Computed values

| compound | symmetry | theory | result |
|---|---|---|---|
| ordered InAs0.25P0.75 | P-43m, cubic | r2SCAN+rVV10 | mean atomic volume 26 Å³ per atom |
| tungsten rhenium carbide (WRe2C) | P6_3/mmc, hexagonal | r²SCAN | shear modulus μ 162 GPa; Young's modulus (Y) 424 GPa |